We ran r2SCAN+rVV10 on Gd-doped antipolar orthorhombic Pbca ZrO$_2$ with 6.25% Gd on the cation sites and 1.56% charge-compensating O vacancies on the O sites (in-plane lattice fixed to the polar phase's (111) plane at -3% biaxial strain, most stable orientation of this phase, one Zr$_{30}$Gd$_2$O$_{63}$ special quasirandom structure) and found that its Gd effective coordination number is 6.8, its average bond length l$_{av}$ of Gd is 2.288 Å, its Zr effective coordination number is 6.7, its average bond length l$_{av}$ of Zr is 2.126 Å, its O effective coordination number is 3.4 and its average bond length l$_{av}$ of O is 2.130 Å.
When Hf$_{0.5}$Zr$_{0.5}$O$_2$ in the tetragonal P42/nmc structure with Gd replacing 6.25% of the cations, charge-balanced by vacancies on 1.56% of the O sites (in-plane lattice fixed to the polar phase's (111) plane at 0% biaxial strain, most stable orientation of this phase, one Hf$_{15}$Zr$_{15}$Gd$_2$O$_{63}$ special quasirandom structure) is calculated with r2SCAN+rVV10 (remark: the tetragonal cell is distorted, and is tetragonal only on average), the Gd effective coordination number is 7.8, the average bond length l$_{av}$ of Gd is 2.361 Å, the Hf effective coordination number is 6.5, the average bond length l$_{av}$ of Hf is 2.126 Å, the Zr effective coordination number is 6.9 and the average bond length l$_{av}$ of Zr is 2.160 Å.